Calculated properties

Q: What does ωB97M-V//ωB97X-D3(BJ) give for the gas-phase dissociation PH⁺ → P + H⁺ (remark: not checked against measurements)?
A: The 0 K dissociation energy is 6.59 eV.

Q: What does ωB97M-V//ωB97X-D3(BJ) give for formation of the NCO⁻ fragment ion from gas-phase YCl2(NCO)⁻ by neutral loss of YCl2 (remark: not checked against measurements)?
A: The 0 K dissociation energy is 3.34 eV.

Q: What does ωB97M-V//ωB97X-D3(BJ) give for gas-phase fragmentation of the TiBr⁻ anion to Ti⁻ and atomic Br (remark: not checked against measurements; includes a large, rough spin-orbit shift)?
A: The 0 K dissociation energy is 4.78 eV.

Task: estimate the ωB97M-V//ωB97X-D3(BJ) result for the gas-phase dissociation InMe2(PH3)⁻ (in loosely held pieces) → InMe2⁻ + PH3 (remark: not checked against measurements).
Answer: 0 K dissociation energy 0.11 eV

Task: estimate the ωB97M-V//ωB97X-D3(BJ) result for gas-phase PF3 elimination from IrH(PF3)4⁻ yielding IrH(PF3)3⁻ (remark: not checked against measurements).
Answer: 0 K dissociation energy 0.50 eV

Task: estimate the ωB97M-V//ωB97X-D3(BJ) result for the gas-phase dissociation GaMe(iPr)⁻ → Ga(iPr) + CH3⁻ (remark: not checked against measurements).
Answer: 0 K dissociation energy 2.44 eV

Q: What does ωB97M-V//ωB97X-D3(BJ) give for the gas-phase dissociation GaO(OH)⁻ → Ga(OH) + O⁻ (remark: not checked against measurements)?
A: The 0 K dissociation energy is 2.84 eV.

Q: What does ωB97M-V//ωB97X-D3(BJ) give for loss of O⁺ from gas-phase SeOCl2⁺ leaving neutral SeCl2 (remark: not checked against measurements)?
A: The 0 K dissociation energy is 6.59 eV.

Q: What does ωB97M-V//ωB97X-D3(BJ) give for the unimolecular decomposition RhCl2Br⁻ → Cl + RhClBr⁻ in vacuum (remark: not checked against measurements; a ground state's spin is unsure)?
A: The 0 K dissociation energy is 2.78 eV.

Q: What does ωB97M-V//ωB97X-D3(BJ) give for the gas-phase dissociation SiMe(SH)⁻ → SiMe + SH⁻ (remark: not checked against measurements)?
A: The 0 K dissociation energy is 2.04 eV.

Task: estimate the ωB97M-V//ωB97X-D3(BJ) result for the gas-phase fragmentation [CH2I2]⁻ (weakly associated fragments) → [CH2I]⁻ + I (remark: not checked against measurements).
Answer: 0 K dissociation energy 2.09 eV

Q: What does ωB97M-V//ωB97X-D3(BJ) give for the reaction SiCl3(NH2)⁺(g) → SiCl2(NH2)⁺(g) + Cl(g) (remark: not checked against measurements)?
A: The 0 K dissociation energy is 1.68 eV.

Task: estimate the ωB97M-V//ωB97X-D3(BJ) result for the gas-phase dissociation InMe(AsH3)⁻ → InMe⁻ + AsH3 (remark: not checked against measurements; more diffuse functions might bind the anion more).
Answer: 0 K dissociation energy 0.08 eV

Q: What does ωB97M-V//ωB97X-D3(BJ) give for the reaction FeOF⁺(g) → FeO⁺(g) + F(g) (remark: not checked against measurements; the double hybrid and the other functionals disagree; a ground state's spin is unsure)?
A: The 0 K dissociation energy is 2.76 eV.

Q: What does ωB97M-V//ωB97X-D3(BJ) give for the gas-phase dissociation ScCl3(SMe2)⁺ → ScCl3⁺ + Me2S (remark: not checked against measurements)?
A: The 0 K dissociation energy is 2.71 eV.

Task: estimate the ωB97M-V//ωB97X-D3(BJ) result for the gas-phase dissociation GaCl(AsH3)⁺ → GaCl⁺ + AsH3 (remark: not checked against measurements).
Answer: 0 K dissociation energy 1.57 eV

Q: What does ωB97M-V//ωB97X-D3(BJ) give for the unimolecular decomposition RhI4⁻ → I + RhI3⁻ in vacuum (remark: not checked against measurements; unsure, as CCSD(T) disagrees; a ground state's spin is unsure)?
A: The 0 K dissociation energy is 1.44 eV.

Task: estimate the ωB97M-V//ωB97X-D3(BJ) result for the gas-phase dissociation TiCl3(OAc)⁻ → TiCl2(OAc) + Cl⁻ (remark: not checked against measurements).
Answer: 0 K dissociation energy 2.35 eV

Task: estimate the ωB97M-V//ωB97X-D3(BJ) result for anion dissociation (GaCl2⁻ → GaCl + Cl⁻, gas phase) (remark: not checked against measurements).
Answer: 0 K dissociation energy 1.50 eV

Q: What does ωB97M-V//ωB97X-D3(BJ) give for the gas-phase dissociation Sn(nBu)Cl3⁻ → Sn(nBu)Cl2⁻ + Cl (remark: not checked against measurements)?
A: The 0 K dissociation energy is 2.42 eV.

Task: estimate the ωB97M-V//ωB97X-D3(BJ) result for the gas-phase dissociation CF3CF=CHF⁺ → CF3CFCF + H⁺ (parent molecule: (Z)-1,2,3,3,3-pentafluoropropene) (remark: not checked against measurements).
Answer: 0 K dissociation energy 8.02 eV

Q: What does ωB97M-V//ωB97X-D3(BJ) give for the gas-phase dissociation TiCl3I⁺ → TiCl2I + Cl⁺ (remark: not checked against measurements)?
A: The 0 K dissociation energy is 6.92 eV.

Task: estimate the ωB97M-V//ωB97X-D3(BJ) result for the gas-phase dissociation InMe2(iBu)⁻ → InMe(iBu) + CH3⁻ (remark: not checked against measurements).
Answer: 0 K dissociation energy 2.97 eV

Q: What does ωB97M-V//ωB97X-D3(BJ) give for the gas-phase dissociation SiMe2(vinyl)⁺ → SiMe2⁺ + C2H3 (remark: not checked against measurements)?
A: The 0 K dissociation energy is 4.75 eV.